Computed values

Q: What does RPBE ΔSCF on r2SCAN+rVV10 geometries give for a surface W atom (bonded to 10 W, and to 2 C of the adsorbate; 0.2 Å above the adsorbate-free surface's top heavy atom) beside intact adsorbed HfCp(NMe2)3 on adsorbate-free W(110) (coverage 0.88 per nm²) (remark: its lab check passed, but had no case like this; partly dissociated, with a bond stretched by over 18%)?
A: The W 4f7/2 core-level binding energy relative to E_F (calibrated against one experimental peak) is 31.50 eV and the ΔE_B(W 4f7/2) relative to the substrate line is 0.11 eV.